{"formula": "amorphous HfSiO4 with one added Mn atom", "case": "total charge +2, E_F halfway between the band edges, sample mean over cells with the metal at each cell's lowest-energy site", "xc": "DD-PBE0 on r2SCAN geometries", "remark": "not checked against measurements; a learned potential made the glass", "insertion energy relative to an isolated Mn atom [eV]": -4.48}
{"formula": "amorphous HfO2 on amorphous InGaZnO4", "case": "O atom (bonded to 2 Zn at 1.85 to 1.87 Å and 1 In at 2.01 Å; 3.8 Å from the defect's centre; at the interface) at an O vacancy with added F (charge +1; 0.8 Å into the amorphous InGaZnO4 from the interface) in a stack", "xc": "r2SCAN ΔSCF on HSE06 geometries", "remark": "atoms' shifts narrowly missed their lab check; one small model of the interface; includes a wider rearrangement of the stack; atoms move off their sites", "core-level O 1s binding-energy shift (relative to the mean line inside the atom's own layer without the defect) [eV]": -0.37}
{"formula": "hydroxylated monoclinic HfO2(-111), with 2.3 terminal OH and 2.3 bridging OH per nm²", "case": "reaction O-SiH2(NEt2)* + H2O → O-SiH2(OH)* + HNEt2 (co-reactant's ligand exchange; following O-H* + SiH2(NEt2)2 → O-SiH2(NEt2)* + HNEt2; the grafted Si is bonded to one O of the surface), 1.31 nm² cell", "xc": "transition-state theory on r2SCAN+rVV10", "remark": "this method missed its lab check on barriers; a higher saddle may lie on the way; the barrier may be largely the molecule's release from another site", "log₁₀ of the rate of crossing the barrier from the gas, per free site, in s⁻¹, at p = 1 Torr and T = 400 °C": 4.7, "log₁₀ of the first-order rate constant for reaction from the adsorbed state, in s⁻¹, at 100 °C": 0.7, "log₁₀ of the first-order rate constant for reaction from the adsorbed state, in s⁻¹, at 200 °C": 3.4, "log₁₀ of the first-order rate constant for reaction from the adsorbed state, in s⁻¹, at 300 °C": 5.1, "log₁₀ of the first-order rate constant for reaction from the adsorbed state, in s⁻¹, at 400 °C": 6.3}
{"formula": "α-cristobalite SiO2(101) with 4.9 single silanols per nm²", "case": "reaction O-Ni(iPr-amd)* + H2S → O-Ni(SH)* + HiPr-amd (co-reactant's ligand exchange; following O-H* + Ni(iPr-amd)2 → O-Ni(iPr-amd)* + HiPr-amd; the grafted Ni is bonded to one O and one OH of the surface; iPr-amd = N,N'-diisopropylacetamidinato), 1.63 nm² cell", "xc": "r2SCAN+rVV10", "remark": "the reference surface isn't in its lowest form; the reference surface relaxed to a lower form", "ΔE_ZPE of the intrinsic activation barrier (adsorbed state → TS) [eV]": -0.09, "difference in zero-point energy between the transition state and the separated reactants [eV]": 0.01, "zero-point correction to E_ads before reaction [eV]": 0.11, "ZPE contribution to the overall reaction energy, with reactants and products both at infinite separation [eV]": 0.17}